crystal & system & theory & remark & ΔE_rxn (species adsorbed separately) [eV] \\
\hline
the reaction Ir(hfac)(CO)2* + O* → Ir(CF3C(O)CC(CF3)O)(CO)2* + OH* on Ir(111) & hfac: hexafluoroacetylacetonate & optB88-vdW//rev-vdW-DF2 & this method puts whole depositions too far uphill & 0.26 \\